Computed values

* cyclic C(CC)CCC(CH)CHCH adsorbed on the Ru(10-15) surface: rev-vdW-DF2 (remark: this method missed its lab check) energy of formation from CH<sub>4</sub>(g) and H<sub>2</sub>(g) 8.96 eV
* MoH<sub>2</sub> adsorbed on the Mo(111) surface: rev-vdW-DF2 (remark: this method missed its lab check) formation energy using bulk molybdenum and the gas-phase H<sub>2</sub> molecule as references -1.12 eV
* O<sub>2</sub> interstitial in amorphous InGaZnO<sub>4</sub> with a low mass density of 5.53 g cm⁻³, at a site beside a void where it rests at charge 0 as a triplet O2 molecule, with O bonded to no metal, and O bonded to no metal, Fermi level at the conduction band minimum, against O2 gas: r²SCAN (remark: a learned potential made the glass; not checked against measurements, and a related check on crystals missed; without dispersion; one site in one model; in a larger cell the conduction band may take its electrons; includes a lasting rearrangement of the glass) ΔE<sub>f</sub> (charge -2) 0.00 eV